Calculated properties

Cr2HfZrTa2C6 (Pmn21), 2 + 2 superlattice / PBEsol (remark: not the ground state) / average bond length from Hf to its 6 closest atoms 2.237 Å